Calculated properties

α-plumbic oxide in Pbcn was studied in GGA-PBEsol, where its heat of formation equals -0.9 eV/atom. Experimentally, it has a formation enthalpy of -63.2 kcal/mol, or -0.914 eV/atom (α, 298 K).

Within r²SCAN, CaMgSc8Cd2Zn4 in P2/m is found to have a theoretical band gap of 0.0 eV.

Within LAK, Pd2AuSn4 in R-3m (at 2.5 gigapascals) is found to have a theoretical band gap of 0.0 eV.

IrTe6Br3 in R-3c (+0.75% uniaxial strain parallel to [0001]) was studied in r²SCAN+rVV10, where its theoretical minimum direct energy gap equals 1.386 eV.